Calculated properties

With HISS, we obtain for the (110) surface of Nb2Ru3In in P4/mmm (6.7 Å film) a D(E) averaged from about 0.2 eV below to about 0.2 eV above EF of 0.519 states/eV per atom.

With hybrid DFT (HSE06), we obtain for a W_Ta center in Ba2TiTaO6 in Fm-3m, No. 225 (site fraction 1/4) a D(E) averaged from about 0.4 eV below to about 0.4 eV above EF of 0.204 states/eV per atom.

Calculations on the (100) facet of TiMn2Ga3 in Cmmm, No. 65 (5.7-Å-thick slab) with DFT (r2SCAN) (remark: doubtful) yield a surface energy per unit area of 1.36 J m⁻².

With DD-RSH-CAM, we obtain for a Cu_Cd center (site 2 of 3) in Cd2HgS3 in P1, No. 1 (site fraction 1/12) (remark: doubtful) a calculated largest Eg near the Fermi energy of 1.628 eV and a calculated ε(lowest unoccupied) − ε(highest occupied) of 1.628 eV.

With DFT (r2SCAN), we obtain for a P_S center in a sheet of CoTeS (site fraction 1/12) (remark: doubtful) a work function φ of 4.56 eV.

With DFT-PBEsol, we obtain for a Zn_Cu center in MgPd2Cu in C2/m, No. 12 (site fraction 1/8) a D(E) averaged from about 0.4 eV below to about 0.4 eV above EF of 0.242 states/eV per atom.

With hybrid DFT (HSE06), we obtain for Sc2FeAu in P4/mmm, No. 123 a D(E) averaged from about 0.4 eV below to about 0.4 eV above EF of 0.370 states/eV per atom.

With SevenNet-0 (machine-learned potential), we obtain for the (001) facet of MgAgF4 in P21/c, No. 14 (13.5-Å-thick slab) a surface energy per unit area of 0.40 J m⁻².

With DFT (LDA), we obtain for Ag2RhI6 in R-3, No. 148 (remark: doubtful: it includes the strain energy of another functional's geometry) a formation energy of -0.52 eV per atom.

Calculations on Ba4SrMg3Si4 in Pm, No. 6 with evGW@r2SCAN (remark: doubtful) yield a calculated band-gap energy of 0.22 eV.

With r2SCAN+D3(BJ)-ATM, we obtain for an As_Te center (site 7 of 8) in NbWMo2Te8 in Pm, No. 6 (site fraction 1/32) a D(E) averaged from about 0.4 eV below to about 0.4 eV above EF of 0.329 states/eV per atom.

With DFT-PBEsol, we obtain for an Au_W center in WO3 in P-421m, No. 113 (x_Au = 12.5%) (remark: doubtful: the moment doesn't fit the electron count, so bands are partly filled on this k-mesh) a total spin moment per cell of 0.777 μ_B and a max. atomic spin moment ms of 0.068 μ_B.

With DD-r2SCANH, we obtain for a La_W center in monoclinic ZnWO4 (site fraction 1/4) (remark: doubtful) a calculated largest Eg near the Fermi energy of 2.112 eV.

Calculations on the (110) facet of HfIr8 in I4/mmm, No. 139 (11.6-Å-thick slab) with DFT-PBEsol yield a D(E) averaged from about 0.2 eV below to about 0.2 eV above EF of 1.287 states/eV per atom.

Calculations on the (001) surface of Rh8Sn in I4/mmm (5.8 Å film) with DFT (r2SCAN) yield a work function φ of 4.91 eV.

With DFT-PBEsol, we obtain for YScCu2O4 in C2/m, No. 12 (remark: doubtful: it relaxed to a cell whose proportions differ from the given one's by over 8%) an average volume per atom of 13.8 A^3/atom.

Calculations on the (111) facet of Ca2Rh6B in Fm-3m, No. 225 (18.7-Å-thick slab) with DFT (r2SCAN) yield a nearest-neighbor distance averaged over all atoms of 2.267 angstrom, a z_max − z_min of the slab's atomic positions of 17.20 angstrom and a shortest interatomic distance d_min of 2.072 angstrom.

With HSE06+D3, we obtain for a sheet of LaH2I in P-3m1, No. 164 (number of layers: 1) a calculated minimum vertical band gap of 3.465 eV.

Calculations on a neutral In vacancy in Sc4Ru3In in P4/mmm (32-atom cell, from the pure elements) with r2SCAN+rVV10 yield a defect formation energy of 1.63 eV.

With HSE06+D3(BJ), we obtain for a sheet of WMo4S4Se6 in Cm (1 layer) a calculated minimum vertical band gap of 2.088 eV.

With DFT (r2SCAN), we obtain for the (101) facet of TiTa4Nb5 in P4/mmm, No. 123 (9.6-Å-thick slab) a surface energy per unit area of 2.47 J m⁻².

Calculations on an In_Ta center in 6H-Ba4Ta2O9 in P63/m, No. 176 (site fraction 1/4) with BEEF-vdW yield a ΔE_sub of 9.35 eV.

Calculations on Ru2Co2NiSi10 in C2/m, No. 12 with DFT-PBEsol yield a formation energy of -0.49 eV per atom.

Calculations on a Ni_S center (site 3 of 3) in HfS3 in P21/m, No. 11 (x_Ni = 4.17%) with rVV10 yield an a of 5.141 angstrom, a b lattice parameter of 3.627 angstrom, a c of 9.042 angstrom, an avg. dopant–NN distance (4 neighbors) of 2.700 angstrom and a relative change in volume per atom of -0.444 %.

Calculations on the (100) facet of GeSiC2 in Ama2, No. 40 (5.3-Å-thick slab) with r2SCAN+SOC yield a calculated band-gap energy of 0.38 eV.

With DFT-PBEsol, we obtain for Mn substituting for Ti (site 1 of 2) in Zr2Ti4NbN7 in Immm (25% Mn) a D(E) averaged from about 0.4 eV below to about 0.4 eV above EF of 0.444 states/eV per atom, a near-EF spin polarization of 4.47 %, a total spin moment per cell of 3.354 μ_B and a max. atomic spin moment ms of 3.042 μ_B.

With DFT (r2SCAN), we obtain for the (110) facet of Mo2C in Pbcn, No. 60 (11.1-Å-thick slab) a nearest-neighbor distance averaged over all atoms of 2.054 angstrom, a z_max − z_min of the slab's atomic positions of 9.812 angstrom and a shortest interatomic distance d_min of 1.973 angstrom.

With DFT-PBEsol, we obtain for the (100) facet of Mg4PdAl in I422, No. 97 (13.4-Å-thick slab) a D(E) averaged from about 0.2 eV below to about 0.2 eV above EF of 0.444 states/eV per atom.

Calculations on Mg substituting for Sb (5-fold site) in a sheet of InSb2S4F (1 in 8) with hybrid DFT (HSE06) yield an a of 3.833 angstrom, a b lattice parameter of 16.25 angstrom, a separation of the outermost nuclei along the surface normal of 5.277 angstrom, an avg. dopant–NN distance (5 neighbors) of 2.576 angstrom and a relative variation of the area per atom of -2.887 %.

Calculations on a Sb_As center (site 1 of 2) in Ga2Al2PAs3 in Pmm2, No. 25 (site fraction 1/12) with N12-SX yield a calculated largest Eg near the Fermi energy of 1.861 eV and a calculated ε(lowest unoccupied) − ε(highest occupied) of 1.861 eV.

Calculations on the (010) surface of Sc2NiAs in Amm2 (3.7 Å film) with MACE-MPA-0 (machine-learned potential) yield a surface energy per unit area of 1.27 J m⁻².

With DFT-PBEsol, we obtain for Fe4ZnGa in C2/m, No. 12 a bulk modulus B of 181 GPa.